Calculated properties

compound, symmetry, case, method, remark, surface energy σ [J m⁻²]
PdSnSe2(121) slab, Pmn21, -, RPBE, -, 0.2
Lu2PdO4, Cmce, (311) surface, DFT (r2SCAN), may be polar, 1.6
Hf3TaGa2(111) slab, Fmm2, -, DFT (r2SCAN), -, 2.1
Cu2CdSiSeS3(001) slab, Cm, -, DFT (r2SCAN), -, 0.4
magnesium pyrovanadate(-111) slab, P-1, -, DFT (r2SCAN), -, 0.8
CuGeSiP3(100) slab, Cm, -, DFT (r2SCAN), -, 1.0
MgZn4Se5, I-4, (100) surface, r2SCAN+rVV10, -, 0.7
ruarsite (RuAsS), -, (11-1) face, r2SCAN+rVV10, may be polar, 1.7
AuCd3(11-21) slab, P63cm, -, r2SCAN+rVV10, -, 0.9
AlSiP3(012) slab, Pnma, -, DFT (r2SCAN), may be polar, 0.9
L21 Co2TiAl(210) slab, -, -, DFT (r2SCAN), -, 2.9
YMg2Cu9(10-11) slab, P63/mmc, -, DFT (r2SCAN), -, 1.5
MgTa2N3, P63/mcm, (11-21) surface, DFT (r2SCAN), -, 2.6
La2Hg3O6(11-20) slab, R-3c, -, DFT (r2SCAN), -, 0.5
CsRu2S2, I4/mmm, (001) surface, DFT (r2SCAN), -, 0.3
CdBeS2(320) slab, Pna21, -, r2SCAN+rVV10, -, 0.6
YZnAl, P63/mmc, (10-12) surface, DFT (r2SCAN), -, 1.1
LiMg2Ag2(107) slab, I4/mmm, -, DFT (r2SCAN), -, 0.8
Hf3GaN, Cmcm, (001) surface, DFT (r2SCAN), -, 2.2
RbAg3Cu4Al8Te16, I-4, (114) surface, DFT (r2SCAN), -, 0.2
wurtzite ZnS, P63mc, (10-10) surface, r2SCAN+rVV10, -, 0.6
Ba12Ga3O4, Im-3, (100) surface, r2SCAN+rVV10, -, 0.6
Ga5SnSb3Te(203) slab, P1, -, r2SCAN+rVV10, -, 0.7
CsKSnS3(010) slab, C2/m, -, DFT (r2SCAN), -, 0.1